{"compound": "clean tungsten (110) surface", "system": "HfCl4 adsorbed on a full inhibitor layer of C6H6 (bound by C6H6 → C6H5* + ½ H2; 2.7 per nm²), 1.48 nm² cell", "method": "transition-state theory on r2SCAN+rVV10", "remark": "not checked against measurements; with estimated vibrations", "log10(ν_des / s⁻¹) for desorption of the intact molecule at 250 °C": 18.3}
{"compound": "AlN(0001), with NH2 on three in four of the top Al atoms and NH3 on the rest, carrying the product of Mo(cht)(CO)3 → Mo(cht)(CO)2* + CO", "system": "H2 adsorbed, 1.00 nm² cell", "method": "transition-state theory on r2SCAN+rVV10", "remark": "not checked against measurements; the polar slab has an unscreened field", "log10(ν_des / s⁻¹) for desorption of the intact molecule at 250 °C": 12.4, "log10(k_des/s⁻¹) for molecular desorption at 150 °C": 12.4, "log10(k_des/s⁻¹) for molecular desorption at 250 °C": 12.4, "log10(k_des/s⁻¹) for molecular desorption at 350 °C": 12.4, "log10(k_des/s⁻¹) for molecular desorption at 450 °C": 12.4}
{"compound": "amorphous WO3 with 4.1 OH·nm⁻² representing the native oxide on tungsten, following the surface reaction O-H* + MoCl5 → O-MoCl4* + HCl", "system": "H2 adsorbed, 1.46 nm² cell", "method": "transition-state theory on r2SCAN+rVV10", "remark": "not checked against measurements; one patch of a glass that a learned potential made; the precursor's own reaction is doubtful", "log10(ν_des / s⁻¹) for desorption of the intact molecule at 250 °C": 11.3, "log10(k_des/s⁻¹) for molecular desorption at 150 °C": 12.1, "log10(k_des/s⁻¹) for molecular desorption at 250 °C": 11.9, "log10(k_des/s⁻¹) for molecular desorption at 350 °C": 11.8, "log10(k_des/s⁻¹) for molecular desorption at 450 °C": 11.7}
{"compound": "OH-covered wurtzite CoO(0001) (5.7 bridging OH/nm²) as a model for the native oxide on Co", "system": "H2 adsorbed on a full inhibitor layer of bis(dimethylamino)dimethylsilane (bound by SiMe2(NMe2)2 + H* → SiC4H12N* + C2H7N; 2.8 per nm²), 1.40 nm² cell", "method": "transition-state theory on r2SCAN+rVV10", "remark": "this method missed its lab check on layers' densities and losses", "log10(ν_des / s⁻¹) for desorption of the intact molecule at 250 °C": 11.6, "log10(k_des/s⁻¹) for molecular desorption at 150 °C": 12.0, "log10(k_des/s⁻¹) for molecular desorption at 250 °C": 12.0, "log10(k_des/s⁻¹) for molecular desorption at 350 °C": 11.9, "log10(k_des/s⁻¹) for molecular desorption at 450 °C": 11.8}